First-principles data

initially bare amorphous HfO2, then modified (O replaced by 2 Cl: 0.8 per nm²), recoil ejection of Hf from the surface, kick along the outward normal to the Hf atom, which has 5 Hf-O and 1 Hf-Cl bonds to the surface and lies 1.50 Å below the highest atom, 1.19 nm² cell at 0 K, one trajectory after a recoil of 18.69 eV, the departing fragment being the kicked atoms with any ligands that hung on them, less any that have broken away | r2SCAN molecular dynamics (remark: a learned potential made the glass) | peak retarding force on the leaving fragment 8.93 eV/Å | rise of the departing fragment at the greatest force 2.95 angstrom